amorphous SiO2 with 4.1 OH per nm², band of the Si-O stretch of OH bonded to Si (mixed with the antisymmetric Mo-O stretch of O bonded to Mo and Si; Si-O stretch of O bonded to Mo and Si; the lower in wavenumber of 2 such; one mode per cell) at the reacting site after the step O-H* + O-MoCl4* → (O)2MoCl3* + HCl (earlier: MoCl5 binds at O-H and loses Cl as HCl), 1.5 nm² cell
functional: r2SCAN+rVV10
remark: such values missed their lab check in r2SCAN+rVV10; one small patch, and a learned potential made the glass; the product may have lower forms
harmonic wavenumber: 936 cm-1
harmonic wavenumber with D in place of H: 924 cm-1

polar orthorhombic hafnium dioxide (Pca2₁), pair made of a Ti-for-Hf substitution and a C-for-O substitution, charge -2, at a 4-fold site of O, C1 symmetry, local vibrational mode: the only one, mainly a stretch of Ti-C
functional: RPBE at r2SCAN's lattice
remark: its lab check passed, but had no case like this
harmonic wavenumber: 884 cm-1

theta-aluminium oxide, pair made of an interstitial H atom and an interstitial H atom, charge 0, Cs symmetry, local vibrational mode: the 4th highest of 5, mainly a rattling of the whole H2 molecule
functional: r²SCAN
harmonic wavenumber: 1030 cm-1

Ge(100)-(2×1):H with one H bonded to each Ge of every dimer, gain peak (mostly the antisymmetric N-C stretch of CH3 bonded to N) in the infrared difference spectrum (after less before, reacting groups only, field normal to the surface, 20 cm-1 line width) of the step Ge-H* + SiMe3(NMe2) → Ge-NMe2* + SiHMe3, 1.3 nm² cell
functional: r2SCAN+rVV10
remark: the product may have lower forms
harmonic wavenumber: 1180 cm-1